Simulation summary

Neutral antisite tin on the sulfur sublattice (next to 1 Pt and 2 Sn) in monoclinic SnPtS$_{2}$Te$_{2}$ (space group Pm) (24-atom simulation cell) was studied in HSE06+D3(BJ), where its calculated E$_{gap}$ (HOMO-LUMO) equals 0.000 eV.
Within r2SCAN+rVV10, Na substituting for V in zircon-type ScVO4 (space group I41/amd) (1 in 8) is found to have a calculated E$_{gap}$ (HOMO-LUMO) of 1.077 eV.
A neutral As vacancy (site 3 of 3) in In3Ga3N2As4 (space group Cm) (36-atom cell) was studied in r2SCAN+D3(BJ)-ATM, where its calculated E$_{gap}$ (HOMO-LUMO) equals 0.000 eV.
monoclinic Ba$_{2}$ZnSn (space group P2$_{1}$/m) was studied in vdW-DF-cx, where its calculated E$_{gap}$ (HOMO-LUMO) equals 0.000 eV.
Ti substituting for Mn in MnPO4 (space group Pnma) (12.5% Ti) was studied in PBE0 (remark: not the ground state), where its calculated E$_{gap}$ (HOMO-LUMO) equals 0.765 eV, its total magnetic moment per cell equals 29 μ_B and its largest atomic spin magnetic moment equals 4.025 μ_B.
An aluminum atom occupying a silicon lattice site in trigonal Sn$_{3}$Ge$_{8}$Si (space group P3m1) (site fraction 1/4) was studied in HSE06 hybrid DFT, where its calculated E$_{gap}$ (HOMO-LUMO) equals 0.000 eV.
Within r2SCAN meta-GGA, a phosphorus atom occupying a germanium lattice site (site 3 of 6) in orthorhombic ordered Sn$_{0.25}$Si$_{0.25}$Ge$_{0.5}$ (space group Pmm2) (site fraction 1/16) is found to have a calculated E$_{gap}$ (HOMO-LUMO) of 0.000 eV.
Within HSE06 hybrid DFT, a lithium atom occupying an arsenic lattice site (8-fold site) in monoclinic niobium diarsenide (space group C2/m) (site fraction 1/24) is found to have a calculated E$_{gap}$ (HOMO-LUMO) of 0.000 eV.